We ran DFT-r2SCAN on Fe2Mn2Al (R-3m, rhombohedral) and found that its crystal density is 6.301 g/cm3, its average nearest-neighbour interatomic distance is 2.540 Å, its cell parameter a is 4.162 Å, its unit-cell edge length c is 13.10 Å and its average distance from the Mn site to its 8 nearest neighbors is 2.589 Å.

When RbLiWO4 (I-4, tetragonal) (lattice fixed to that of CsLiWO4) is calculated with B3PW91, the calculated direct gap Eg,dir is 6.554 eV.

When K2AgSbO4 (I-4, tetragonal) (under biaxial strain of +1% in the (001) plane) is calculated with vdW-DF3-opt2, the calculated direct gap Eg,dir is 0.702 eV.

When MgRh2NiC (P4/mmm, tetragonal) (under biaxial strain of -1.6% in the (110) plane) is calculated with OFR2, the density of electronic states g(E) within roughly 0.2 eV on either side of the Fermi level is 0.273 states/eV per atom, the total energy per atom referenced to zero strain is 7.197 meV/atom and the ⟨σ∥⟩ (tension positive) is -5.828 GPa.

We ran DFT (LDA) on ordered Sn0.5Ge0.5Te (Pm, monoclinic) (remark: doubtful: it includes the strain energy of another functional's geometry) and found that its excess enthalpy over a mechanical mixture of P3m1 GeTe and P3m1 SnTe is 7.081 meV/atom.

We ran DFT-HSE06 on SrAg2Zn2 (I4/mmm, tetragonal) (remark: doubtful: it relaxed to a cell whose proportions differ from the given one's by over 8%; without LO-TO splitting) and found that its highest Γ-point phonon frequency is 160 cm^-1.

When CsPbSe3 (P-1) is calculated with rSCAN, the calculated direct gap Eg,dir is 0.902 eV.

We ran optB88-vdW on CaSnZnSb2 (Cmc21) (remark: doubtful: it includes the strain energy of another functional's geometry) and found that its E_f is -0.4 eV per atom.